r2SCAN on HSE06 geometries run on C [Fd-3m], Mg on C's site next to interstitial H, charge +1, spin 1, about C3v symmetry, nucleus: Mg with 1 H at 1.58 Å and 10 C at 1.82 to 2.59 Å, part of the defect, 1.82 Å from the atom with the most spin (remark: the isotropic part lacks core polarization) finished: ²⁵Mg Fermi contact term a_iso = 11.0 MHz, ²⁵Mg axial hyperfine parameter b (A∥ = a + 2b) = 2.98 MHz
HSE06 + transition-state theory with r2SCAN prefactors run on H interstitial in amorphous In-Ga-Zn-O (In:Ga:Zn = 3:2:1), per-site values, averaged (remark: a learned potential made the glass; not checked against measurements; in r2SCAN it would probably ionise first at some sites) finished: common logarithm of the jump frequency in s⁻¹ for the lowest-barrier H migration step among metal cations, charge state -1, at 100 °C = 2.7
a collision-limit estimate on ωB97M-V//PBE0-D3(BJ) run on gas-phase reaction Ru(Me-amd)3 → Ru(Me-amd)2 + Me-amd, Me-amd: N,N'-dimethylacetamidinato (remark: not checked against measurements) finished: upper limit of log10 k∞ (k∞ in s⁻¹) at 200 °C = -7.9, upper limit of log10 k∞ (k∞ in s⁻¹) at 300 °C = -2.7, upper limit of log10 k∞ (k∞ in s⁻¹) at 400 °C = 0.9
DFT-HSE06 run on zinc-blende InP [F-43m], Cu on In's site finished: shortest Cu–P separation, defect charge -1 = 2.35 angstrom, copper displacement from the lattice site in the -1 charge state = 0.01 angstrom, shortest Cu–P separation, defect charge -2 = 2.31 angstrom, copper displacement from the lattice site in the -2 charge state = 0.03 angstrom
RPBE//r2SCAN+rVV10 run on GaF₃ (011̄2) facet at its site of sixfold coordination, ligand transfer F* + SiCl2(CH3)2 → Cl* + SiFCl(CH3)2, which hands Cl to a top Ga atom (originally bonded to 6 F), surface unit cell of 2.01 nm² (remark: not checked against measurements) finished: E_ads before reaction (negative = bound) = 0.13 eV, energy of the separated products relative to the separated reactants = -0.53 eV, ΔE_rxn (separated reactants → adsorbed products, before desorption) = -0.58 eV, energy change on desorption of the gaseous product = 0.05 eV
PBEsol (partly with r2SCAN force constants) + T-matrix and Boltzmann transport run on monoclinic gallia, interstitial aluminum atom, 1E20 defects/cc, defect charge +3, free-carrier scattering off (remark: the same calculation in r2SCAN missed its lab check on dopants that give free carriers; the defect's scattering is probably a little low; the longest shear waves are probably too slow) finished: average rate of phonon scattering by defects at 1 THz from bond-stiffness changes alone = 1.6 ns⁻¹
G0W0@ωB97X-D3(BJ)//ωB97X-D3(BJ) run on gaseous InF2I, name: difluoroiodoindium (remark: not checked against measurements) finished: vertical ionization energy from occupied level 2 (counted from the HOMO, degenerate levels as one) = 12.4 eV, vertical ionization energy from occupied level 3 (counted from the HOMO, degenerate levels as one) = 13.9 eV, vertical ionization energy from occupied level 4 (counted from the HOMO, degenerate levels as one) = 14.3 eV, vertical ionization energy from occupied level 5 (counted from the HOMO, degenerate levels as one) = 14.4 eV, vertical ionization energy from occupied level 6 (counted from the HOMO, degenerate levels as one) = 16.0 eV, vertical ionization energy from occupied level 7 (counted from the HOMO, degenerate levels as one) = 22.0 eV
HSE06-D3(BJ)//r2SCAN+rVV10 run on otherwise adsorbate-free Ge(001)-(2×1), reaction AsH2* → AsH* + H* (decomposition of an adsorbed fragment; the group's H moves to a surface Ge atom that is three or more bonds from its site, and its As atom bonds to a surface Ge atom that is two bonds from its site) at the two atoms of one dimer (Ge-AsH2 and Ge-H), surface cell area 2.56 nm² (remark: r2SCAN+rVV10 missed its lab check on barriers; a lower path may exist; other bonds change too; the saddle covers only part of the step) finished: ΔE‡ = 2.13 eV